We ran r2SCAN+rVV10 on Y₃ScSb₂ (space group Immm, #71) and found that its d ln M/d ln V is 1.52 and its bulk modulus B is 66.3 GPa.

When TiMoN2 (space group P4/mmm) is calculated with DFT-r2SCAN, the d ln M/d ln V is 5.42 and the bulk modulus B is 290 GPa.

When Zr₆TiPd (space group I4/mmm, #139) is calculated with DFT-r2SCAN, the d ln M/d ln V is 1.23 and the bulk modulus B is 99.6 GPa.

When MnAl₁₀ (space group Fd3̄m, #227) is calculated with DFT-r2SCAN, the d ln M/d ln V is 2.61 and the bulk modulus B is 81.8 GPa.

When Co₂Ni₈Rh (space group C2/m, #12) is calculated with DFT-r2SCAN, the d ln M/d ln V is 0.60 and the bulk modulus B is 223 GPa.

We ran DFT-r2SCAN on NiIr₃ (space group C2/m, #12) and found that its d ln M/d ln V is 4.36 and its bulk modulus B is 319 GPa.

We ran r2SCAN+rVV10 on MnGaSe₃ (space group Cmc2₁, #36) and found that its d ln M/d ln V is 0.18 and its bulk modulus B is 31.9 GPa.

We ran DFT-r2SCAN on Sr₂LaIrO₆ (space group R3̄, #148) and found that its d ln M/d ln V is 0.04 and its bulk modulus B is 128 GPa.

We ran r2SCAN+rVV10 on InCrTe₂ (space group P3̄m1, #164) and found that its d ln M/d ln V is 0.13 and its bulk modulus B is 41.6 GPa.

We ran DFT-r2SCAN on Ti5Ta2Al2 (space group C2/m) and found that its d ln M/d ln V is 3.88 and its bulk modulus B is 129 GPa.

We ran r2SCAN+U on Ba4FeRuO8 (space group Cmmm) and found that its d ln M/d ln V is 0.11 and its bulk modulus B is 108 GPa.

We ran DFT-r2SCAN on Sc₃Zr₂Co₂ (space group C2/m, #12) and found that its d ln M/d ln V is 3.80 and its bulk modulus B is 80.9 GPa.

When TiNiGa (space group P6₃/mmc, #194) is calculated with DFT-r2SCAN, the d ln M/d ln V is 1.86 and the bulk modulus B is 150 GPa.

When LaMnGe₂ (space group P2₁/m, #11) is calculated with DFT-r2SCAN, the d ln M/d ln V is 0.71 and the bulk modulus B is 70.8 GPa.

We ran DFT-r2SCAN on Ru2CrSb (space group Fm-3m) and found that its d ln M/d ln V is 0.68 and its bulk modulus B is 215 GPa.

When V12FeGe3 (space group Pmmm) is calculated with DFT-r2SCAN, the d ln M/d ln V is 6.82 and the bulk modulus B is 189 GPa.